DFT results

interstitial hydrogen close to the interface between pseudomorphic In0.5Ga0.5As and InP(001), 3.1 Å into the In0.5Ga0.5As from interface 1, bonded to 1 As at charge +1, bonded to 1 Ga at charge -1, Fermi level at the VBM of In0.5Ga0.5As, against H2 molecules by HISS (remark: one site in one model; not checked against measurements) => E_form(q = +1) 0.44 eV, E_form(q = 0) 1.73 eV
cyclo-[C(CHCH)CHCHCHCH] on Al-terminated Ni2Al3(10-11) by RPBE//rev-vdW-DF2 (remark: the same calculation in rev-vdW-DF2 missed its lab check) => E_form using CH4 gas and H2 gas as references 8.55 eV